Calculated properties

* trigonal ScVS2Se2 [P3m1], neutral sulfur-on-selenium antisite (S_Se) (next to 3 Sc), relative to the pure elements, supercell of 24 atoms: DFT-LDA (remark: doubtful: it includes the strain energy of another functional's geometry) formation energy E_f -0.07 eV
* orthorhombic ordered Hf0.25Zr0.5Ti0.25O2 [Cmm2], neutral hydrogen interstitial defect (H_i), 24 atoms per supercell: DFT (PBEsol) largest displacement of a host atom 0.322 Å
* GaAlSbAs [I212121]: DFT-LDA (remark: doubtful: it includes the strain energy of another functional's geometry) E_mix (ref. GaAlSb2 and GaAlAs2, both P-4m2) 14.72 meV atom⁻¹
* monoclinic ordered Ta0.5Nb0.5P [Cm], neutral phosphorus vacancy (VP) (site 2 of 6), relative to the pure elements, supercell of 36 atoms: DFT (PBEsol) formation energy E_f 4.53 eV
* monoclinic ordered In0.5Ga0.5As0.5Sb0.5 [Pm]: HSE06+D3(BJ) calculated HOMO-LUMO gap 0.108 eV
* rhombohedral AuCu3OS [R3m], (11-20) surface, 13.1 Å slab: DFT (PBE) surface formation energy 0.39 J m-2
* hcp elemental magnesium [P63/mmc], (0001) surface, 7.7 Å slab: PET-OMat-S (machine-learned potential) surface formation energy 0.54 J m-2; vs experiment: Mg (P63/mmc): mean surface energy = 0.79 J/m²
* In2GaP3 [P3m1], neutral In vacancy (site 2 of 2), 24-atom cell, from the pure elements: rSCAN (remark: doubtful: it includes the strain energy of another functional's geometry) formation energy E_f 4.36 eV
* BiSbTe3 [C2/m]: PBE+D3(BJ) volume per atom 32.4 A^3/atom
* rhombohedral ordered Si0.5Ge0.25Sn0.25 [R3m], (11-20) surface, 8.2 Å slab, dangling bonds saturated with H: HSE06 hybrid DFT calculated band gap 1.83 eV
* hexagonal W2Ni3Si [P63/mmc], (10-10) surface, 8.2 Å slab: r2SCAN meta-GGA average DOS within approximately ±0.2 eV of the Fermi level 1.075 states/eV per atom
* cubic VRuSi [F-43m], (110) surface, 8.0 Å slab: DFT (PBE) average DOS within approximately ±0.2 eV of the Fermi level 1.232 states/eV per atom